formula & case & functional & remark & result \\
\hline
In-Zn-O in the amorphous phase (In:Zn at. ratio 1:5) & O atom (bonded to 1 In and 3 Zn; 3.64 Å from the defect) at an O vacancy (charge 0; the missing O was bonded to 1 In and 3 Zn; nearest metals Zn at 1.5 Å, Zn at 2.0 Å, Zn at 2.4 Å, In at 2.5 Å and Zn at 3.1 Å) & LAK on r2SCAN geometries & such values missed their lab check; a learned potential made the glass & ¹⁷O quadrupolar coupling constant C_Q -2.61 MHz \\
clean (100) face of silicon with p(2×2)-ordered buckled dimers & band of the bend of CH bonded to two C and Hf (mixed with the C-C stretch of CH bonded to two C and Hf; the 3rd highest in wavenumber of 6 such; one mode per cell) at the reacting site after the step HfCp(NMe2)3 → Hf(C5H5)(NMe2)2* + NMe2*, lateral cell size 1.2 nm² & PBEsol & the product may have lower forms & wave number (harmonic) 1056 cm-1 \\